First-principles data

| Formula | Space group | Method | Result |
|---|---|---|---|
| ErCu4Ag | F-43m | r2SCAN | Drude plasma energy ħΩ_p 3.83 eV; root mean square (RMS) electron velocity on the Fermi surface 3.74 ×10⁵ m/s; electrical resistivity times electron MFP 14.6 ×10⁻¹⁶ Ω m² |
| Al2FeTa3C | Fd-3m | r2SCAN | Drude plasma energy ħΩ_p 1.84 eV; root mean square (RMS) electron velocity on the Fermi surface 2.81 ×10⁵ m/s; electrical resistivity times electron MFP 44.5 ×10⁻¹⁶ Ω m² |
| CuY3 | P4/mmm | r2SCAN | Drude plasma energy ħΩ_p 2.08 eV; root mean square (RMS) electron velocity on the Fermi surface 2.25 ×10⁵ m/s; electrical resistivity times electron MFP 28.2 ×10⁻¹⁶ Ω m²; smallest intraband plasma frequency 1.08 eV; largest intraband plasma frequency 2.44 eV; resistivity × MFP along the best axis 21.4 ×10⁻¹⁶ Ω m² |
| CoDyC | P42/mmc | r2SCAN | Drude plasma energy ħΩ_p 0.90 eV; root mean square (RMS) electron velocity on the Fermi surface 1.49 ×10⁵ m/s; electrical resistivity times electron MFP 95.6 ×10⁻¹⁶ Ω m²; smallest intraband plasma frequency 0.77 eV; largest intraband plasma frequency 0.96 eV; resistivity × MFP along the best axis 87.7 ×10⁻¹⁶ Ω m² |
| Mn4Hf3P4 | Immm | r2SCAN | Drude plasma energy ħΩ_p 2.63 eV; root mean square (RMS) electron velocity on the Fermi surface 2.55 ×10⁵ m/s; electrical resistivity times electron MFP 19.8 ×10⁻¹⁶ Ω m²; smallest intraband plasma frequency 2.11 eV; largest intraband plasma frequency 3.02 eV; resistivity × MFP along the best axis 16.0 ×10⁻¹⁶ Ω m² |
| Y4AgGa12 | Im-3m | r2SCAN | Drude plasma energy ħΩ_p 4.22 eV; root mean square (RMS) electron velocity on the Fermi surface 6.13 ×10⁵ m/s; electrical resistivity times electron MFP 18.5 ×10⁻¹⁶ Ω m² |
| Zn3Ir2Mg2 | C2/m | r2SCAN | Drude plasma energy ħΩ_p 4.29 eV; root mean square (RMS) electron velocity on the Fermi surface 6.65 ×10⁵ m/s; electrical resistivity times electron MFP 18.5 ×10⁻¹⁶ Ω m²; smallest intraband plasma frequency 3.88 eV; largest intraband plasma frequency 4.89 eV; resistivity × MFP along the best axis 14.3 ×10⁻¹⁶ Ω m² |
| Zn8Cu4Mg | I4/m | r2SCAN | Drude plasma energy ħΩ_p 7.84 eV; root mean square (RMS) electron velocity on the Fermi surface 12.3 ×10⁵ m/s; electrical resistivity times electron MFP 10.1 ×10⁻¹⁶ Ω m²; smallest intraband plasma frequency 7.78 eV; largest intraband plasma frequency 7.87 eV; resistivity × MFP along the best axis 10.1 ×10⁻¹⁶ Ω m² |
| SnAl2Au4 | R-3m | r2SCAN | Drude plasma energy ħΩ_p 5.88 eV; root mean square (RMS) electron velocity on the Fermi surface 10.0 ×10⁵ m/s; electrical resistivity times electron MFP 14.7 ×10⁻¹⁶ Ω m²; smallest intraband plasma frequency 4.25 eV; largest intraband plasma frequency 6.55 eV; resistivity × MFP along the best axis 12.0 ×10⁻¹⁶ Ω m² |
| LaIr2Sn2 | P21/m | r2SCAN | Drude plasma energy ħΩ_p 3.30 eV; root mean square (RMS) electron velocity on the Fermi surface 3.69 ×10⁵ m/s; electrical resistivity times electron MFP 18.7 ×10⁻¹⁶ Ω m²; smallest intraband plasma frequency 1.92 eV; largest intraband plasma frequency 4.34 eV; resistivity × MFP along the best axis 11.1 ×10⁻¹⁶ Ω m² |
| AuPtLaCa | Amm2 | r2SCAN | Drude plasma energy ħΩ_p 3.99 eV; root mean square (RMS) electron velocity on the Fermi surface 4.92 ×10⁵ m/s; electrical resistivity times electron MFP 16.2 ×10⁻¹⁶ Ω m²; smallest intraband plasma frequency 3.24 eV; largest intraband plasma frequency 4.40 eV; resistivity × MFP along the best axis 14.0 ×10⁻¹⁶ Ω m² |
| Zn5Pt2Sr5 | C2/m | r2SCAN | Drude plasma energy ħΩ_p 3.32 eV; root mean square (RMS) electron velocity on the Fermi surface 4.43 ×10⁵ m/s; electrical resistivity times electron MFP 22.2 ×10⁻¹⁶ Ω m²; smallest intraband plasma frequency 2.95 eV; largest intraband plasma frequency 3.52 eV; resistivity × MFP along the best axis 18.5 ×10⁻¹⁶ Ω m² |
| AlFe8Ti3 | R3m | r2SCAN | Drude plasma energy ħΩ_p 3.19 eV; root mean square (RMS) electron velocity on the Fermi surface 2.94 ×10⁵ m/s; electrical resistivity times electron MFP 15.6 ×10⁻¹⁶ Ω m²; smallest intraband plasma frequency 2.88 eV; largest intraband plasma frequency 3.33 eV; resistivity × MFP along the best axis 14.2 ×10⁻¹⁶ Ω m² |
| NbTeSe | R3m | r2SCAN+rVV10 | Drude plasma energy ħΩ_p 1.60 eV; root mean square (RMS) electron velocity on the Fermi surface 2.40 ×10⁵ m/s; electrical resistivity times electron MFP 51.1 ×10⁻¹⁶ Ω m²; smallest intraband plasma frequency 0.37 eV; largest intraband plasma frequency 1.94 eV; resistivity × MFP along the best axis 35.0 ×10⁻¹⁶ Ω m² |
| Cu5AuAl2 | Pbam | r2SCAN | Drude plasma energy ħΩ_p 8.00 eV; root mean square (RMS) electron velocity on the Fermi surface 10.5 ×10⁵ m/s; electrical resistivity times electron MFP 8.24 ×10⁻¹⁶ Ω m²; smallest intraband plasma frequency 7.92 eV; largest intraband plasma frequency 8.14 eV; resistivity × MFP along the best axis 7.88 ×10⁻¹⁶ Ω m² |
| In2MnSbO8 | Cmmm | r2SCAN+U | Drude plasma energy ħΩ_p 0.48 eV; root mean square (RMS) electron velocity on the Fermi surface 0.92 ×10⁵ m/s; electrical resistivity times electron MFP 206 ×10⁻¹⁶ Ω m²; smallest intraband plasma frequency 0.38 eV; largest intraband plasma frequency 0.57 eV; resistivity × MFP along the best axis 156 ×10⁻¹⁶ Ω m² |